Calculated properties

Calculations on V₃W₅Cu₂ (#99) with r2SCAN meta-GGA yield a largest local moment of 0.97 Bohr magnetons, a saturation magnetic polarisation Js of 0.00 T and an unsigned degree of spin polarisation at EF of 5 %.

Calculations on monoclinic CuMnO₂ with r2SCAN+U+rVV10 yield a theoretical VBM–CBM gap of 1.1 eV.

Calculations on BiWO₄ (#33) with r2SCAN+U yield an average volume per atom of 14 Å³/atom.

Calculations on NiCr₂GeO₆ (#146) with r2SCAN+U yield a largest local moment of 2.50 Bohr magnetons, a saturation magnetic polarisation Js of 0.48 T and an E(lowest non-FM order) − E(FM) of -22 meV per magnetic atom.

With r2SCAN+rVV10, we obtain for ReBr₂Cl₂ (#43) a ΔEf of -0.6 eV atom⁻¹.

Calculations on Pt₂ScInTe₅ (#156) with r2SCAN+rVV10 yield a volumetric mass density of 8.32 g cm⁻³, an energy relative to the most stable decomposition products of 97 meV/atom, a cohesive energy Ec of 4.16 eV atom⁻¹ and an electronic DOS g(EF) of 0.25 per eV per atom.

Calculations on scheelite-type CaMoO4 (I41/a) with r2SCAN meta-GGA yield an incompressibility of 85 GPa. Measurements on it find a bulk modulus of 80 GPa.

Calculations on Bi2NiSiS6 (I4/mcm) with r2SCAN+rVV10 yield a largest local moment of 1.30 Bohr magnetons, a saturation magnetic polarisation Js of 0.00 T, an unsigned degree of spin polarisation at EF of 0.00 % and an E(lowest non-FM order) − E(FM) of -98 meV per magnetic atom.

Calculations on Ca₄RuO₆ (#167) with r2SCAN meta-GGA yield a volumetric mass density of 4.25 g cm⁻³, an energy relative to the most stable decomposition products of 15 meV/atom and a cohesive energy Ec of 5.56 eV atom⁻¹.

With r2SCAN+rVV10, we obtain for CdAl₂SnAs₄ (#121) an incompressibility of 67 GPa.

Calculations on SrTeSe2 (Aea2) with G0W0 with spin-orbit coupling yield a theoretical VBM–CBM gap of 1.2 eV.

With r2SCAN+rVV10, we obtain for YSbSe4 (Pc) a theoretical minimum direct band gap of 0.77 eV.